Computed values

Q: What does DFT (PBE) give for ScVCo2Sb2 (No. 122)?
A: The volume is 17.4 Å³/atom.